DFT results

diamond cubic Si (space group Fd-3m), Mn on Si's site, charge 0, spin 3/2, about C3v symmetry, nucleus: Si with 3 Si at 2.33 to 2.36 Å and 1 Mn at 2.48 Å, 2.48 Å from the atom with the most spin, mean of 3 alike | PBEsol on HSE06 geometries (remark: may be spin-contaminated) | net spin on the atom (in its Voronoi cell): -0.095 electrons